Simulation summary

r2SCAN predicts that tetragonal Fe2Ru3Al in P4/mmm has a max. atomic moment of 3.13 Bohr magnetons, a magnetic polarization J of 0.00 T, a Fermi-level spin polarization magnitude of 0.00 % and a magnetic energy difference ΔE = E_other − EFM (lowest-energy other order) of -13 meV per magnetic atom. r2SCAN gives tetragonal Mn2CoAl2Ge in P4/mmm a net spin moment of 0.00 μB/atom.